formula	space group	case	theory	theoretical difference between the minimum direct gap and the fundamental band gap of the freestanding monolayer [eV]	single-layer E_vac − E_VBM (E_vac − E_F for a metal) [eV]	vacuum-level shift from one side of a freestanding layer to the other [eV]	theoretical bulk-to-monolayer band-gap widening [eV]	isolated-layer net areal moment density m/A [μB per nm²]
Bi2 Ge2 Po1 Te4	P3m1	-	vdW-DF-cx	0.09	4.92	0.40	0.44	0
Cl1 O1 Tl1	Pmmn	-	optB86b-vdW	0.27	7.64	0.00	0.36	0
S3 Se1 Te2 W3	Cm	-	r²SCAN+D4	0.03	5.31	1.30	0.68	0
Cl2 O3 Si2	P321	-	r²SCAN+rVV10	0.00	8.48	0.00	0.45	0
Br1 I1 Zr1	P-3m1	-	r²SCAN+rVV10	0.60	3.75	0.42	0.60	0
Al2 Bi3 Br9 Te3	Cm	orbitals: Al Bi Br Te	r²SCAN+D4	0.28	6.12	3.11	-1.18	0
Sb1 Te2	C2/m	-	r²SCAN+rVV10	0.18	4.45	0.00	0.73	0
Ge1 I2 La2	R-3m	-	r²SCAN+rVV10	0.00	5.07	0.00	0.03	0